Simulation summary

PBEsol ΔSCF on r2SCAN+rVV10 geometries predicts that a C atom (in C9H9O3Ru; bonded to 3 C and Ru; one of 2 alike) of the adsorbed product of the step Ru(dmbd)(CO)3 → C9H9O3Ru* + H* (Ru(dmbd)(CO)3 dissociates at a C-H bond of one of the diene's methyls; dmbd = 2,3-dimethylbutadiene) on Pt(111) with a quarter monolayer of O adsorbed at fcc hollows in a (2×2) pattern (surface coverage 0.94 nm⁻²) (remark: not checked against measurements; the program warned about the relaxation's electronic state; the product may have lower forms) has a core-level C 1s binding-energy shift (relative to C bonded to 3 C and Ru in gaseous Ru(dmbd)(CO)3, after adding the adsorbate-free surface's work function) of -1.10 eV.
HSE06 ΔSCF on r2SCAN+rVV10 geometries predicts that a C atom (bonded to O and 2 C; one of 2 alike) of intact adsorbed hexafluoroacetylacetone (enol) on wurtzite ZnO(10-10) face after fluorination to 11.9 F atoms per nm² (surface coverage 0.75 nm⁻²) (remark: not checked against measurements; the surface is metastable, as it has a lower form; at best metastable, as a reacted form is lower; a bond of the surface opens; less sure, as electrons probably drifted into a level that the hole pulls down) has a core-level C 1s binding-energy shift (relative to C bonded to O and 2 C in gaseous Hhfac, a mean over 2 such atoms) of 0.22 eV.
PBEsol ΔSCF on HSE06 geometries predicts that a C atom (bonded to 4 Si at 1.84 to 1.89 Å; 1.9 Å from the defect's centre; 0.3 Å into the 4H-SiC from the interface) at a Si dangling bond (backed by three C) (charge 0; spin moment 1 μB; 0.3 Å into the 4H-SiC from the interface) in a stack of 4H-SiC(1-100) with an overlayer of SiO2 (remark: atoms' shifts narrowly missed their lab check; one small model of the interface; the mean of any spin-split line) has a core-level C 1s binding-energy shift (relative to the mean line inside the 4H-SiC without the defect) of 0.18 eV.
RPBE ΔSCF on r2SCAN+rVV10 geometries predicts that a C atom (in C7H9; bonded to H and 2 C, and to Ru of the surface; C-C 1.43 to 1.45 Å, C-surface Ru 2.23 Å; one of 3 alike) of the adsorbed product of the step Ru(EtCp)2 → Ru(EtCp)* + EtCp* on (2×2)-O/Ru(0001) (0.25 ML, hcp hollow) (surface coverage 0.99 nm⁻²) (remark: not checked against measurements; the product may have lower forms) has a core-level C 1s binding-energy shift (relative to C bonded to H, 2 C and Ru in gaseous Ru(EtCp)2, the lower in binding energy of 2 such, after adding the adsorbate-free surface's work function) of -0.56 eV.
RPBE ΔSCF on r2SCAN+rVV10 geometries predicts that a C atom (in C6H14N; bonded to H, N and 2 C; C-N 1.49 Å, C-C 1.53 to 1.54 Å) of the adsorbed product of the step SiH3(NiPr2) → SiH3* + NiPr2* on Mo(110) surface with a 1/2 ML (2×1) oxygen overlayer in threefold sites (surface coverage 0.89 nm⁻²) (remark: not checked against measurements; the product may have lower forms) has a core-level C 1s binding-energy shift (relative to C bonded to H, N and 2 C in gaseous SiH3(NiPr2), after adding the adsorbate-free surface's work function) of -1.18 eV.
r2SCAN ΔSCF on r2SCAN+rVV10 geometries predicts that a C atom (in a molecule with no bond to the surface; bonded to H, 2 C and Pt; one of 4 alike) of intact adsorbed Pt(MeCp)Me3 on hydroxylated (0001) surface of α-Al2O3 with a bridging OH density of 15.3 nm⁻² (surface coverage 0.73 nm⁻²) (remark: not checked against measurements) has a core-level C 1s binding-energy shift (relative to C bonded to H, 2 C and Pt in gaseous Pt(MeCp)Me3, a mean over 4 such atoms) of -0.82 eV, an initial-state part of the C 1s shift (relative to C bonded to H, 2 C and Pt in gaseous Pt(MeCp)Me3, a mean over 4 such atoms) of -0.13 eV and a final-state (screening) part of the C 1s shift (relative to C bonded to H, 2 C and Pt in gaseous Pt(MeCp)Me3, a mean over 4 such atoms) of -0.69 eV.
HSE06 ΔSCF on r2SCAN+rVV10 geometries gives a C atom (bonded to H and 2 C; C-C 1.36 to 1.42 Å; one of 2 alike) of intact adsorbed HfCp(NMe2)3 on bare β-Si3N4 (0001) surface (surface coverage 0.67 nm⁻²) (remark: not checked against measurements; the surface is metastable, as it has a lower form; partly dissociated, with a bond stretched by over 18%; at best metastable, as a reacted form is lower) a core-level C 1s binding-energy shift (relative to C bonded to H, 2 C and Hf in gaseous HfCp(NMe2)3) of -0.06 eV.
r2SCAN ΔSCF on r2SCAN+rVV10 geometries predicts that a C atom (bonded to 3 H and C) of intact adsorbed MeCHO on amorphous Si2N2O with 1.7 NH2, 3.4 OH and 3.4 NH per nm² (coverage 0.85 per nm²) (remark: not checked against measurements; one small patch, and a learned potential made the glass; the surface is metastable, as it has a lower form; at best metastable, as a reacted form is lower) has a core-level C 1s binding-energy shift (relative to C bonded to 3 H and C in gaseous MeCHO) of -1.28 eV, an initial-state part of the C 1s shift (relative to C bonded to 3 H and C in gaseous MeCHO) of -0.13 eV and a final-state (screening) part of the C 1s shift (relative to C bonded to 3 H and C in gaseous MeCHO) of -1.15 eV.